DFT results

Compound & Space group & Method & Result \\
\hline
RhPSe & P2$_{1}$3 & HSE06 with spin-orbit coupling & spin splitting at the bottom of the conduction band with the HSE06 hybrid functional 49 meV; HSE06+SOC band gap 1.81 eV; VBM spin splitting (HSE06) 40 meV; difference between the minimum direct gap and the fundamental gap (HSE06+SOC) 0.32 eV; valley splitting at the valence band maximum (HSE06) 0.000 meV \\
BiScS$_{3}$ & R3c & HSE06 with spin-orbit coupling & spin splitting at the bottom of the conduction band with the HSE06 hybrid functional 426 meV; HSE06+SOC band gap 1.61 eV; VBM spin splitting (HSE06) 41 meV; CBM k-linear spin-splitting strength (HSE06+SOC) 1.46 eV Å; difference between the minimum direct gap and the fundamental gap (HSE06+SOC) 0.02 eV; valley splitting at the valence band maximum (HSE06) 41 meV \\